Calculated properties

According to RPBE, W substituting for Ti at the (011) twin boundary in C54 TiSi2 (areal solute density 0.88 atoms/nm², lattice parameters ordered a < b < c) (remark: not checked against measurements; the solute's site lies off the boundary plane) has a segregation energy from the same sort of site in bulk TiSi2 (negative if bound) (most stable site) of 0.08 eV.